Simulation summary

| crystal | system | method | remark | bond length O-H [Å] | bond length O-Si [Å] | bond length O-Sn (to the adsorbate) [Å] |
|---|---|---|---|---|---|---|
| α-cristobalite SiO2(101) with 2.4 OSiMe3 and 2.4 OH per nm² | surface O atom (bonded to H and Si, and to Sn of the adsorbate; 3.3 Å below the adsorbate-free surface's top heavy atom) beside intact adsorbed SnCl4, coverage 0.61 per nm² | r2SCAN+rVV10 | one of several forms of this termination | 0.97 | 1.67 | 2.40 |